HSE run on AlAgCo2 in P4/mmm finished: computed band-gap energy = 0.00 eV
HSE run on TaNbIr6 in P-3m1, 2 + 2 superlattice finished: computed band-gap energy = 0.00 eV
HSE run on BiU2SbTe2 in P2_1/m, 2 + 2 superlattice finished: computed band-gap energy = 0.00 eV
TASK run on La3LuO in Pm-3m finished: computed band-gap energy = 0.00 eV
GGA-PBEsol run on LiBa2CuO4 in P4/mmm (remark: doubtful: two programs disagree under PBEsol) finished: computed band-gap energy = 0.29 eV
v2-sregTM run on Cd2TeSSe4 in C2/m, 1 + 1 superlattice finished: computed band-gap energy = 0.00 eV
HSE run on SnSb in Pmma, 1 + 1 superlattice finished: computed band-gap energy = 0.00 eV [measured: SnSb (phase not stated): band gap 0 eV (a metal, no gap)]
HSE run on NiRh2W in Amm2 finished: computed band-gap energy = 0.00 eV
rMS-RPBEl run on SnPd4Ca2GeSi2 in P4mm, 1 + 1 superlattice finished: computed band-gap energy = 0.00 eV
rev-vdW-DF2 run on WPtSe4 in R-3m, 2 + 2 superlattice finished: computed band-gap energy = 0.00 eV
HSE run on Mn8Co2PtFe in Pm finished: computed band-gap energy = 0.00 eV
HSE run on InMg2Pt3 in P4/mmm finished: computed band-gap energy = 0.00 eV
HSE run on SnInBaH in P3m1 finished: computed band-gap energy = 0.93 eV
DD-r2SCANH run on BaSrAt4 in P-3m1, 1 + 1 superlattice finished: computed band-gap energy = 4.79 eV
DD-r2SCANH run on Rb2CaMgSb2 in P-4m2 finished: computed band-gap energy = 2.21 eV
PBEsol+DMFT run on Ti3Ta3Ge2 in R32, 1 + 1 superlattice finished: computed band-gap energy = 0.00 eV